Q: What does GGA-PBEsol give for rhombohedral intermetallic BaGa (R-3m) (uniaxially strained by -1.5% along [11-20])?
A: The energy relative to the unstrained structure is 0.774 meV per atom and the uniaxial stress (tension positive) is -0.579 GPa.

Q: What does LDA give for cubic rubidium gallium hydride RbGaH4 (F-43m) (+1% (111) biaxial strain)?
A: The energy relative to the unstrained structure is 0.241 meV per atom and the avg. in-plane stress (+ = tension) is 0.238 GPa.

Q: What does r²SCAN give for In3GaP3Sb (R3m) (+1.5% uniaxial strain along [1-100])?
A: The energy relative to the unstrained structure is 1.719 meV per atom and the uniaxial stress (tension positive) is 1.392 GPa.

Task: estimate the r²SCAN result for φ-AgIn2 (-4.5% (110) biaxial strain) (remark: doubtful).
Answer: energy relative to the unstrained structure 17.33 meV per atom